Computed values

Task: estimate the PBEsol result for MgZnO2 (space group I41/amd) (at 2.5 GPa) (remark: without LO-TO splitting).
Answer: ω_max(Γ) 504 1/cm

Q: What does HSE06 give for W3Nb (space group Immm) (pressure: 2 GPa) (remark: without LO-TO splitting)?
A: The ω_max(Γ) is 273 1/cm.

Q: What does SevenNet-0+D3(BJ) (machine-learned potential) give for PtSnTiS6 (space group R3) (ε_biax = +2.4% in the (0001) plane) (remark: doubtful: it relaxed to a cell whose proportions differ from the given one's by over 8%)?
A: The lowest zone-center optical phonon frequency (negative if imaginary) is 58.21 1/cm.

Task: estimate the WC result for Bi2CaBaLi2 (space group P-3m1) (remark: doubtful: the gap is so narrow that the bands may be crossed or inverted).
Answer: calculated bandgap 0.12 eV

Q: What does r2SCAN give for PbSi3 (space group C2/m) (lattice fixed to that of GeSi3)?
A: The nearest-neighbor distance averaged over all atoms is 2.308 angstrom and the avg. NN distance at the Pb site (4 neighbors) is 2.540 angstrom.

Task: estimate the Tersoff (force field) result for 8H-SiC (space group P63mc) (+1% biaxial strain in the (0001) plane).
Answer: E_strain 3.752 meV per atom and mean in-plane stress (negative in compression) 5.846 GPa

Q: What does rVV10 give for Mo2W2S7Se (space group P3m1)?
A: The elastic tensor component C13 is 13.06 GPa, the elastic tensor component C33 is 56.95 GPa, the elastic tensor component C44 is 14.00 GPa and the Poisson's ratio (Voigt–Reuss–Hill average) is 0.238.

Task: estimate the HSE06 result for η-Mn3N2 (space group I4/mmm).
Answer: magnetic moment 0.00 μB per atom

Task: estimate the HISS result for AlAgV4C2 (space group P-6m2).
Answer: calculated bandgap 0.00 eV

Task: estimate the optB88-vdW result for SnMnS4 (space group P2/m) (+4.5% shear, axes [010] and [001]).
Answer: DOS within ~0.2 eV of EF 0.147 states/eV per atom, spin polarisation near the Fermi level -9.55 % and largest local spin magnetic moment μ_spin 2.875 μB

Q: What does SG4 give for BaCu2Sn2 (space group C2/m)?
A: The mean atomic volume is 23.1 A^3/atom.

Task: estimate the r2SCAN result for silver thiophosphate (space group Pmn21).
Answer: lowest zone-center optical phonon frequency (negative if imaginary) 23.69 1/cm

Task: estimate the PET-OMat-S (machine-learned potential) result for Ga3CuBa (space group I4mm).
Answer: Hill-averaged shear modulus GH 27.49 GPa, Young's modulus E in the Hill approximation 69.72 GPa, elastic tensor component C11 87.00 GPa, elastic tensor component C12 24.58 GPa, elastic tensor component C13 38.10 GPa and elastic tensor component C33 74.91 GPa

Task: estimate the GFN1-xTB (tight binding) result for Al4P3As (space group P-4m2) (ε_biax = -1% in the (001) plane).
Answer: mean atomic volume 21.3 A^3/atom

Q: What does PET-MAD-S 1.6 (machine-learned potential) give for HgPb3STe3 (space group R3m)?
A: The mean atomic volume is 31.3 A^3/atom.

Q: What does LDA give for Zr2ScAl (space group P4mm)?
A: The mean atomic volume is 20.1 A^3/atom.

Task: estimate the MACE-MPA-0 (machine-learned potential) result for InRhSc4 (space group P4/mmm) (lattice fixed to that of Hf4RhIn) (remark: without LO-TO splitting).
Answer: ω_max(Γ) 186 1/cm

Task: estimate the r2SCAN result for Ga3InPSb3 (space group P3m1) (uniaxial [0001] strain of +2%) (remark: without LO-TO splitting).
Answer: ω_max(Γ) 329 1/cm

Task: estimate the r2SCAN result for Sr3Ba3S2Se4 (space group Cm).
Answer: mh* (harmonic average over directions) 0.582 m_0 and mixing enthalpy with respect to P-3m1 Ba3SSe2 and P-3m1 Sr3SSe2 21.83 meV per atom

Q: What does HSE06 give for Pb2TiHf3 (space group Fmm2)?
A: The formation energy per atom is 0.01 eV/atom.

Q: What does LDA give for SrIr2Si2 (space group I4/mmm)?
A: The DOS within ~0.2 eV of EF is 0.277 states/eV per atom.

Q: What does rSCAN give for GaAuZr (space group P63mc)?
A: The formation energy per atom is -0.69 eV/atom.

Task: estimate the HSE06 result for Ag3LiO2 (space group Amm2) (remark: doubtful: the cell and its end members may not have kept one structure).
Answer: mixing enthalpy with respect to P42/mnm Li2O and P42/mnm Ag2O -30.98 meV per atom

Q: What does LDA give for ZnMgSSe (space group R3m) (ε_biax = -1.6% in the (10-10) plane)?
A: The mean atomic volume is 22.0 A^3/atom.